Computed values

We ran r2SCAN on B4 Mn3 in Immm (pressurized to 8 GPa) and found that its calculated band gap is 0.00 eV. In experiments on B4 Mn3 (Immm) at ambient pressure, the band gap is 0 eV (metallic, no gap).

When Ag2 Al1 S2 Sc1 Te2 in C2 (with the lattice vectors of Ag2AlGaS2Te2) is calculated with HSE06, the calculated band gap is 1.94 eV.

When Cd4 Cs2 K1 P4 Rb1 in C2/m ((010) in-plane biaxial strain of +2%) is calculated with HSE06, the calculated band gap is 0.84 eV.

We ran HSE06 on Mg2C in Fm-3m (-1.5% biaxial strain in the (001) plane) and found that its calculated band gap is 1.38 eV.

We ran GAM on Hg2 Mg1 S1 Te2 in I-4m2 ((110) in-plane biaxial strain of -0.5%) and found that its calculated band gap is 0.19 eV.

When As1 Ga2 Sb1 in Cm is calculated with HSE06, the calculated band gap is 0.00 eV. In experiments on GaAs0.5Sb0.5 (alloy, F-43m), the band gap is 0.81 eV.

We ran HSE06 on Ga2AlAs2Sb in P3m1 and found that its calculated band gap is 0.24 eV.

When Li2 Mn1 Se4 Si1 in I-42m is calculated with AK13, the calculated band gap is 2.50 eV.

When N4 Nb1 V2 Zr1 in P4/mmm is calculated with HSE06, the calculated band gap is 0.00 eV.

When K2 Na1 O9 Ta3 in P-3m1 ((0001) in-plane biaxial strain of -0.8%) is calculated with vdW-DF, the calculated band gap is 2.21 eV.

We ran LAK on As1 Rh6 Sn3 Sr1 in P-6m2 and found that its calculated band gap is 0.00 eV.

We ran HISS on Ca1 Ni2 Pb6 Pd2 in Amm2 and found that its calculated band gap is 0.00 eV.

We ran vdW-DF-cx on In5 N2 P3 in Imm2 and found that its calculated band gap is 0.00 eV.

We ran LDA on gamma′-tetracobalt nitride (pressurized to 4 GPa) and found that its calculated band gap is 0.00 eV.

When Al3 Ga1 N2 P2 in P3m1 ((11-20) in-plane biaxial strain of +0.75%) is calculated with SCAN, the calculated band gap is 0.00 eV.

We ran PBEsol+D3 on In2 Mg3 P4 in C2/c (pressurized to 6 GPa) and found that its calculated band gap is 0.85 eV.